crystal & symmetry & system & method & remark & result \\
\hline
Cd8 Se1 Te7 & F-43m, No. 216 & (2 1 0) surface plane, top layer Cd (out of 3 Cd), then Cd, from the bulk band edges & r²SCAN+rVV10 & - & valence band maximum below the vacuum level 5.63 eV \\
As4 Cd1 Ga4 Se1 & R3m, No. 160 & antisite Ga on the Cd sublattice & HSE06 & - & (+1/0) donor level above the valence band 1.11 eV; (+1/0) donor level below the conduction band 0.00 eV \\
Be2 S3 Zn1 & Fdd2, No. 43 & Be monovacancy, on the 8a site, fractional coordinates 0, 0, 0.5 & HSE06 & - & (0/−2) transition level above the valence band 1.18 eV; (0/−2) transition level below the conduction band 2.93 eV \\
As1 Ga1 & - & interstitial H complexed with an O-for-As substitution & HSE06 & - & total magnetic moment in charge state +2 0 Bohr magnetons; total magnetic moment in charge state 0 0 Bohr magnetons \\
O7 P2 V1 & Fdd2, No. 43 & (1 0 0) surface plane, top layer O, then P & r²SCAN+U & - & E_surf 0.79 J/m² \\
La1 Rh3 & R-3m, No. 166 & (10-11) surface plane, top layer a half-occupied layer of La, then Rh & r2SCAN & - & E_surf 1.65 J/m² \\
Ba1 Na1 O9 P3 & P212121, No. 19 & F-for-O substitution, on the 4a site, fractional coordinates 0.01, 0.06, 0.93 & r²SCAN with HSE06 band edges & - & (+1/−1) transition level above the valence band 4.61 eV; (+1/−1) transition level below the conduction band 2.85 eV \\
Sr2O(CN2) & R-3m & Li on Sr's site & r²SCAN with HSE06 band edges & further charges may be stable & (0/−1) acceptor level above the valence band 0.93 eV; (0/−1) acceptor level below the conduction band 3.99 eV \\
Y2MgSe4 & Fd-3m & Se vacancy, in the growth that favours it most & r²SCAN+rVV10 with HSE06 band edges & further charges may be stable & charge-state +2 formation energy (EF at the VB maximum) -1.44 eV; charge-state +1 formation energy (EF at the VB maximum) 0.34 eV; charge-state 0 formation energy (EF at the VB maximum) 2.41 eV \\
Sr0.7Ba2.3V2O8 & R-3m, No. 166 & substitutionally disordered alloy & HSE06 & - & bandgap calculated with spin–orbit coupling (SOC) 5.34 eV; theoretical direct gap Eg^dir 5.58 eV; theoretical band gap bowing parameter 0.06 eV \\
Ag3 N5 O6 & Cmc21, No. 36 & (0 1 0) surface plane, top layer N, then NO4, from the bulk band edges & r2SCAN & - & E_vac − E_CBM 3.58 eV \\
Sc4MgO & C2/c & neutral O vacancy, O-rich & r2SCAN & - & formation energy 6.40 eV \\
Mo2 Nb2 W3 & R-3m, No. 166 & (0001) surface plane, top layer Mo, then W and, on the other side, top layer Nb, then W & r2SCAN & - & average surface energy 3.45 J/m²; mean surface stress (fxx + fyy)/2 (tension positive) 2.8 N/m \\
monoclinic Ga2O3 & - & N-for-O substitution complexed with a Ge-for-Ga substitution & HSE06 & - & binding energy Eb (EF at midgap, positive means attraction) 0.45 eV; binding energy Eb (EF at the CBM, positive means attraction) 0.84 eV; binding energy Eb (neutral pair from neutral constituents, positive means attraction) 2.54 eV \\
rocksaline MgMoN2 & - & Mo monovacancy & r²SCAN with HSE06 band edges & further charges may be stable & 300 K emission peak width (FWHM) for capture of a CBM electron by the -1 charge state 0.25 eV \\
tetragonal Sr3Ru2O7 & - & (1 0 1) surface plane, top layer Sr, then O, Sr and O and, on the other side, top layer O, then Sr and O & r2SCAN & - & average surface energy 1.21 J/m²; mean surface stress (fxx + fyy)/2 (tension positive) 1.6 N/m \\